| crystal | system | theory | remark | result |
|---|---|---|---|---|
| amorphous HfO2 with 6.7 OH per nm² | reaction [CH3S]* + HfCl4 → Cl* + [CH3S]HfCl3 at a full inhibitor layer of methanethiol (bound by MeSH + OH* → CH3S* + H2O; 3.3 per nm²), less one molecule per cell,, 1.19 nm² cell | r2SCAN+rVV10 | not checked against measurements; one patch of a glass that a learned potential made | ΔE_rxn (separated reactants → separated products) 0.07 eV |
| (101) surface of α-cristobalite SiO2 with 4.9 Si–H bonds per nm² | reaction Si-H* + Hf(MeCp)2Me(OMe) → Si-OMe* + HfH(MeCp)2Me (Hf(MeCp)2Me(OMe) = methoxo(methyl)bis(methylcyclopentadienyl)hafnium), 1.63 nm² cell | HSE06-D3(BJ)//r2SCAN+rVV10 | not checked against measurements | adsorbed-product state energy with respect to the isolated reactants -0.50 eV; ΔE_rxn (separated reactants → separated products) 0.21 eV; desorption energy E_des of the gas-phase product 0.71 eV |
| TiN(111) fully covered by NH groups sitting where the next N atoms would be | reaction N-H* + Hf(OtBu)4 → N-Hf(OtBu)3* + tBuOH (Hf(OtBu)4 = tetrakis(tert-butoxo)hafnium), 1.47 nm² cell | optB88-vdW//r2SCAN+rVV10 | not checked against measurements; the gaseous product is hardly bound there | adsorbed-product state energy with respect to the isolated reactants -0.83 eV |
| Ru(0001) with a (2×2) overlayer of 0.25 ML O in hcp hollow sites | reaction HfCp(NMe2)3 → Hf(NMe2)3* + C5H5* (HfCp(NMe2)3 = (cyclopentadienyl)tris(dimethylamido)hafnium), 1.01 nm² cell | optB88-vdW//r2SCAN+rVV10 | not checked against measurements | ΔE_rxn (separated reactants → adsorbed products, surface annealed) -2.62 eV |